Simulation summary

compound & case & method & remark & result \\
\hline
Zn on Si's site near the interface of amorphous SiO2 on amorphous InGaZnO4 & 2.1 Å into the amorphous SiO2 from interface 2, at a site bonded to 4 O & r2SCAN & one site in one model; a metastable level in HSE06; includes a wider rearrangement of the stack; not converged with the cell's size; the same calculation in HSE06 missed its lab check & trap energy E$_T$ − E$_V$ for the -1/-2 transition, with respect to the a-InGaZnO$_4$ valence band 1.07 eV \\
Cu substituting for Ga, with H added, near the a-Al$_2$O$_3$/a-InGaZnO$_4$ interface & 1.9 angstroms inside the InGaZnO$_4$ (amorphous) from interface 1 & HISS & one site in one model; a metastable level in HSE06; includes a wider rearrangement of the stack; its depth differs with its charge; not checked against measurements & trap energy E$_T$ − E$_V$ for the +2/+1 transition, with respect to the a-InGaZnO$_4$ valence band 1.71 eV \\